Computed values

crystal  symmetry  case  theory  surface energy per unit area [J/m2]
EuPd₂Al₃  P6/mmm  (213̄0) slab  DFT-r2SCAN  1.3